Within SCAN, Ti4TaGe5 (P4/mmm) (remark: doubtful) is found to have a n(193 nm) of 1.587.
AuCuPdSn (Ama2) was studied in PBEsol (remark: doubtful: two programs disagree under PBEsol), where its n(193 nm) equals 1.427.
Within PBEsol, InB3NP3 (Pm) is found to have a n(193 nm) of 1.578 and a k (193 nm) of 2.288.
Within r²SCAN, CV2 (Pbcn) (at 10 GPa) is found to have a n(193 nm) of 2.102 and a k (193 nm) of 2.651.
SnC6Si (Amm2) (-1% uniaxial strain along [010]) was studied in r2SCAN+rVV10, where its n(193 nm) equals 1.058 and its k (193 nm) equals 0.944.
PdHg2Zn2 (R-3m) was studied in r²SCAN (remark: doubtful: two programs disagree under PBEsol), where its n(193 nm) equals 0.640 and its k (193 nm) equals 1.658.
Within PBEsol, ZnSiO3 (Cmcm) is found to have a n(193 nm) of 2.244, a k (193 nm) of 0.323 and a directionally averaged long-wavelength refractive index of 2.048. When ZnSiO3 (amorphous) is measured, the refractive index is 1.65 (at 589 nm).
Within r²SCAN, In3Ga5N5As3 (Pmm2) (remark: doubtful) is found to have a n(193 nm) of 2.024.
Within LAK, Al2GaN2As (I4mm) is found to have a n(193 nm) of 1.961 and a k (193 nm) of 2.008.
Ga4AlP5 (I-4m2) (at 1.5 GPa) was studied in r²SCAN (remark: doubtful), where its n(193 nm) equals 1.674.
Au6InSn (Cmmm) was studied in r²SCAN (remark: doubtful: two programs disagree under PBEsol), where its n(193 nm) equals 1.184.
Within r²SCAN, Pt3AgZn2 (P4/mmm) (remark: doubtful: two programs disagree under PBEsol) is found to have a n(193 nm) of 1.608.
Within PBEsol, In3Ga3NSb5 (Pmm2) (remark: doubtful) is found to have a n(193 nm) of 0.632.
Within PBEsol, Ag4CuAl5 (P4/mmm) (lattice fixed to that of Rh4CuAl5) (remark: doubtful: two programs disagree under PBEsol) is found to have a n(193 nm) of 0.760 and a k (193 nm) of 1.717.
Within PBEsol, Lu2Pt3Pd3 (Pmmm) (remark: doubtful: two programs disagree under PBEsol) is found to have a n(193 nm) of 1.262.
In3Ga5P5As3 (Pmm2) was studied in HSE06 (remark: doubtful), where its n(193 nm) equals 1.774.
PdTe2 (Pa-3) (at 4 GPa) was studied in PBEsol (remark: doubtful: two programs disagree under PBEsol), where its n(193 nm) equals 1.537.
Within r²SCAN, Mg2Y3 (P4/mmm) (at 3 GPa) (remark: doubtful) is found to have a n(193 nm) of 1.338.
Within PBEsol, CaAsO3 (R-3) is found to have a n(193 nm) of 2.369, a k (193 nm) of 1.090 and a directionally averaged long-wavelength refractive index of 2.517.
Within HSE06, Zr4Au4AlGa3 (P-43m) (remark: doubtful: two programs disagree under PBEsol) is found to have a n(193 nm) of 1.502.
Within r²SCAN, Pd3Al (I4/mmm) (remark: doubtful: two programs disagree under PBEsol) is found to have a n(193 nm) of 1.477.
PbTiSe3 (Pm-3m) was studied in r²SCAN (remark: doubtful: two programs disagree under PBEsol), where its n(193 nm) equals 0.976 and its k (193 nm) equals 1.295.
Cs5AuO2S (P4/mmm) was studied in PBEsol, where its n(193 nm) equals 1.507, its k (193 nm) equals 0.832 and its directionally averaged long-wavelength refractive index equals 1.908.
Within PBEsol, YAlCO (P63mc) is found to have a n(193 nm) of 2.490, a k (193 nm) of 1.188, a directionally averaged long-wavelength refractive index of 2.756 and an extraordinary minus ordinary refractive index of -0.401.
PbSnO3 (R3c) was studied in PBEsol (remark: doubtful), where its n(193 nm) equals 2.166.
Within r²SCAN, antiperovskite Sr3GeO (Pnma) (at 4 GPa) is found to have a n(193 nm) of 1.212 and a k (193 nm) of 1.350.
Within r²SCAN, GeHfO3 (P4mm) (remark: doubtful: two programs disagree under PBEsol) is found to have a n(193 nm) of 2.339.
Ir2HgGa (Fm-3m) was studied in MS-B86bl, where its n(193 nm) equals 2.478 and its k (193 nm) equals 2.481.
Within r2SCAN+D3(BJ), NbMoS4 (P2/m) is found to have a n(193 nm) of 1.842 and a k (193 nm) of 2.230.
Within PBEsol, WAu5 (P-62m) (remark: doubtful: two programs disagree under PBEsol) is found to have a n(193 nm) of 1.308.
HfGeO4 (Cmmm) (-3.6% biaxial strain in the (100) plane) was studied in r²SCAN (remark: doubtful: two programs disagree under PBEsol), where its n(193 nm) equals 2.532.
Mo2Cu3 (P4/nmm) was studied in MS-PBEl, where its n(193 nm) equals 1.088.